Crystal  System  Method  Remark  ΔE_seg for the most stable segregation site, bulk Cu substitutional reference (negative = attractive) [eV]
fcc Cu Σ11 (113)[1-10] symmetric tilt grain boundary containing Mn solute  one solute per 0.85 nm² of boundary area  r2SCAN  this method missed its lab check  -0.13